First-principles data

Compound, Space group, Method, Result
HgIn2SnI4, "C2/m, no. 12", r²SCAN+rVV10, mean atomic volume 36.5 Å^3/atom
AgP4N7, Pmn21, r²SCAN shifted to the HSE06 gap, long-wavelength refractive index 2.03; electronic part of the relative permittivity (εel) 4.11; real refractive index (589 nm) 2.06; optical birefringence (λ → ∞) 0.043; birefringence Δn at 589 nm 0.046; Abbe number 41
K2Ge3Te5, "C2/m, no. 12", r²SCAN+rVV10, distance between the nearest germanium and tellurium atoms 2.65 Å; distance between the nearest potassium and tellurium atoms 3.49 Å
C20H20S2, "P-1, no. 2", r²SCAN+rVV10, ⟨q_Bader⟩(C) -0.03 e; ⟨q_Bader⟩(H) 0.01 e; ⟨q_Bader⟩(S) 0.22 e
SrPt4P6, "C2/c, no. 15", r²SCAN, "Pt 5d PDOS per atom integrated over occupied states 8.8; platinum 5d band centre (filled states only, valence band top at zero) -3.81 eV; P 3p PDOS per atom integrated over occupied states 3.6; phosphorus 3p band centre (filled states only, valence band top at zero) -4.02 eV"
NH4Ho(SO4)2·H2O, "P21/c, no. 14", r²SCAN, formation energy -1.58 eV atom⁻¹
CsSc(HPO4)2, "P21/c, no. 14", r²SCAN+SOC, energy separation of the spin-split valence bands 0.00 meV; valence-band spin-splitting constant 0.00 eV Å; magnitude of the conduction-band spin splitting 0.00 meV; spin-splitting parameter α of the conduction band 0.00 eV Å
TlCaSBr, "R3m, no. 160", HSE06, computed minimum vertical gap between the valence and conduction bands 3.59 eV; computed energy gap including spin-orbit interaction 2.94 eV; computed spin-orbit-corrected direct band-gap energy 3.46 eV
Mg4NiPd3, "R-3m, no. 166", r²SCAN, mean atomic volume 15.2 Å^3/atom
Ba2Au6GeSi, "C2/m, no. 12", r²SCAN, formation energy -0.53 eV atom⁻¹
ScZr2Sn2, "P4/mbm, no. 127", r²SCAN, bulk resistivity times mean free path along the axis where the product is largest 50.7 ×10⁻¹⁶ Ω m²
Hf2TaAu, P4/mmm, r²SCAN, bulk resistivity times mean free path along the axis where the product is largest 16.1 ×10⁻¹⁶ Ω m²
Rb2BiScTe4, P2/m, r²SCAN+rVV10, hole effective mass along the a axis 0.84 m_e; hole effective mass along the b axis 1.1 m_e; hole effective mass mh* normal to the (001) plane 11 m_e
Mg3Sn5, "Cmmm, no. 65", r²SCAN, ⟨q_Bader⟩(Mg) 1.48 e; ⟨q_Bader⟩(Sn) -0.89 e
CsTl2HgCl5, "I4/mcm, no. 140", r²SCAN+rVV10, "Cs 5p PDOS per atom integrated over occupied states 6.0; cesium 5p band centre (filled states only, valence band top at zero) -6.72 eV; Tl 6s PDOS per atom integrated over occupied states 1.9; thallium 6s band centre (filled states only, valence band top at zero) -3.16 eV; Tl 6p PDOS per atom integrated over occupied states 0.8; Hg 5d PDOS per atom integrated over occupied states 10"
beta-PdBi2, -, r²SCAN+rVV10, Im ε_inter at ħω = 0.5 eV 39; Im ε_inter at ħω = 0.75 eV 15; Im ε_inter at ħω = 1 eV 16; Im ε_inter at ħω = 1.25 eV 20; Im ε_inter at ħω = 1.5 eV 27; Im ε_inter at ħω = 2 eV 25